Q: What does GGA-PBEsol give for Ca2N2S [C2/c] (+0.8% uniaxial strain along [010]) (remark: without LO-TO splitting)?
A: The ω_max(Γ) is 1577 cm⁻¹.

Task: estimate the HISS+SOC result for In3GaSeS3 [Pm] (remark: without LO-TO splitting).
Answer: ω_max(Γ) 369 cm⁻¹

Q: What does MACE-MPA-0 (machine-learned potential) give for rhombohedral SrLa2SnO6 [R3] (remark: without LO-TO splitting)?
A: The ω_max(Γ) is 544 cm⁻¹.

Task: estimate the rev-vdW-DF2 result for trigonal CaCl2 [P-3m1] (remark: without LO-TO splitting).
Answer: ω_max(Γ) 246 cm⁻¹

Task: estimate the HSE result for Sc2HfAg [P4/mmm].
Answer: calculated E_gap 0.00 eV

Q: What does N12-SX give for β-Si3N4 [P63/m] (+1.12% shear strain between [0001] and [11-20])?
A: The calculated E_gap is 6.08 eV.
Measurements on unstrained Si3N4 (amorphous) find a band gap of 5.0 eV (approximate value).

Q: What does GGA-PBEsol give for hexagonal W3Ru5 [P-6m2]?
A: The incompressibility is 329 GPa.

Q: What does BEEF-vdW give for tetragonal Ca4CdAs [P4/mmm]?
A: The volume is 33.6 Å^3/atom.

Q: What does GGA-PBEsol give for orthorhombic Mn2Fe2In3Ga [Fmmm] (remark: not the ground state)?
A: The enthalpy of formation is 0.22 eV per atom.

Task: estimate the PET-OMAD-S (machine-learned potential) result for Cu2CdSnSe2Te2 [Fmm2].
Answer: lowest optical phonon frequency at Γ (imaginary shown as negative) 43.36 cm⁻¹, directionally averaged lattice thermal conductivity κ_L at 300 K 3.913 W/m·K and isotopically pure lattice thermal conductivity κ_pure at 300 K, averaged over x, y and z 3.959 W/m·K

Q: What does HSE give for trigonal ZnS [P3m1] (-0.5% equibiaxial strain in (10-10))?
A: The calculated E_gap is 3.34 eV.
As measured, unstrained ZnS (phase not stated) has a band gap of 3.54 eV (300 K, direct).

Q: What does r²SCAN give for hexagonal Ti2Se [P6_3/mmc] (lattice fixed to that of Zr2Se)?
A: The mean nearest-neighbour distance is 2.796 Å and the average distance from the Ti site to its 3 nearest neighbors is 2.796 Å.